Computed values

Calculations on Bi-site Co in orthorhombic BWO (#29) with r2SCAN, against HSE06's band edges yield a donor ionization energy of 2.33 eV, an acceptor ionization energy of 1.57 eV and a min(E_T − E_V, E_C − E_T) for the deepest defect level of 1.57 eV. With r2SCAN+rVV10, against HSE06's band edges, we obtain for Cr on V's site in V2O5 (C2/m) a donor ionization energy of 1.74 eV, an acceptor ionization energy of 3.00 eV and a min(E_T − E_V, E_C − E_T) for the deepest defect level of 1.40 eV. With r2SCAN, against HSE06's band edges, we obtain for a Mg interstitial in monoclinic K2Zn2O3 (#14) a donor ionization energy of 0.52 eV and a min(E_T − E_V, E_C − E_T) for the deepest defect level of 0.52 eV. With r2SCAN+rVV10, against HSE06's band edges, we obtain for As-site Mo in monoclinic nitronium hexafluoroarsenate ((NO2)AsF6) (#12) a donor ionization energy of 2.19 eV, an acceptor ionization energy of 5.53 eV and a min(E_T − E_V, E_C − E_T) for the deepest defect level of 2.19 eV.